Computed values

Within HSE06, Al6PAs4Sb (P3m1) is found to have a calculated energy band gap of 1.23 eV. Within LDA, Ge5SiN8 (R-3m) is found to have a calculated energy band gap of 2.15 eV. Measurements on O2Si (hexagonal, P3121) find a band gap of 8.9 eV (direct). beta-cristobalite O2Si (#122) was studied in B1WC, where its calculated energy band gap equals 7.62 eV. Within HISS, C2NbV2 (#166) is found to have a calculated energy band gap of 0.00 eV. Within HSE06+D3(BJ), Sc2SnSe5 (P-1) (remark: doubtful: the gap is so narrow that the bands may be crossed or inverted) is found to have a calculated energy band gap of 0.14 eV. Measurements on unstrained AlN (hexagonal, P63mc) find a band gap of 6.0 eV. AlN (#136) (-3% axial strain in the [110] direction) was studied in SCAN, where its calculated energy band gap equals 4.53 eV. ClLaSe (#59) was studied in B3PW91, where its calculated energy band gap equals 3.69 eV. Ga2LiRbS4 (#82) (+1% biaxial strain parallel to (100)) was studied in DD-RSH-CAM, where its calculated energy band gap equals 4.29 eV. As measured, AgGaS2 (I-42d) has a band gap of 2.64 eV (300 K, direct, absorption). Within DD-r²SCANH, chalcopyrite AgGaS2 (I-42d) is found to have a calculated energy band gap of 2.61 eV. Within HSE06, K2PdS2 (#71) is found to have a calculated energy band gap of 2.26 eV. ClF2Na (#194) was studied in DD-r²SCANH, where its calculated energy band gap equals 7.41 eV. Within HISS+SOC, CaPtSiN (P4/nmm) is found to have a calculated energy band gap of 0.00 eV. HHfIO (#166) was studied in B1WC, where its calculated energy band gap equals 3.24 eV. LaY2TiO (P4/mmm) (on the lattice of LaY2ZrO) was studied in LDA, where its calculated energy band gap equals 0.00 eV. In5Ni (#123) was studied in OFR2, where its calculated energy band gap equals 0.00 eV. SrLa2S2F4 (I4/mmm) (-1% biaxial strain in the (001) plane) was studied in HSE06, where its calculated energy band gap equals 2.64 eV.